Within r2SCAN meta-GGA, NaAg2RhF8 in P-1, no. 2 is found to have a magnetization M of 0.00 μB per atom.